First-principles data

Crystal, Functional, Result
a single Mn adatom on monolayer 1T-SnS2, r²SCAN+rVV10, "shortest adatom–S bond length at the global-minimum site 2.34 Å; adsorption height at the most stable site, measured from the clean surface's topmost atom 0.36 Å; Bader charge at the lowest-energy site 1.08 e; absolute Hirshfeld spin moment of the adatom at its most stable site 4.25 μB"
lone antimony adatom on monolayer WS₂, r²SCAN+rVV10, "nearest S neighbor distance in the transition-state geometry of the most favorable hop 3.58 Å; perpendicular height at the transition state for the most favourable hop, referenced to the clean surface's highest atom 3.23 Å; Bader charge at the saddle point of the lowest-barrier hop 0.06 e; absolute Hirshfeld spin moment of the adatom at the saddle point of the easiest hop 2.76 μB"
individual oxygen adatom on the surface of monolayer 1T-PtS₂, r²SCAN+rVV10, "nearest S neighbor distance in the transition-state geometry of the most favorable hop 1.75 Å; perpendicular height at the transition state for the most favourable hop, referenced to the clean surface's highest atom 1.13 Å; Bader charge at the saddle point of the lowest-barrier hop -0.88 e; absolute Hirshfeld spin moment of the adatom at the saddle point of the easiest hop 0.00 μB"